Simulation summary

Task: estimate the LAK on r2SCAN geometries result for an In atom (neighbours O at 2.03, 2.08, 2.18 and 2.23 Å; H at 1.94 Å; nearest metal In at 3.06 Å; 1.94 Å from the defect) at an O vacancy holding one H (charge +1; as H on metal; the missing O was bonded to 4 In; nearest metals In at 2.2 Å, In at 2.3 Å, In at 2.5 Å, In at 2.5 Å and Ga at 3.5 Å) in InGaZnO4 (amorphous, low density, 5.53 g/cm³) (remark: such values missed their lab check, which had only other elements; a learned potential made the glass).
Answer: QCC C_Q for In-115 -235 MHz and quadrupolar asymmetry parameter ηQ 0.87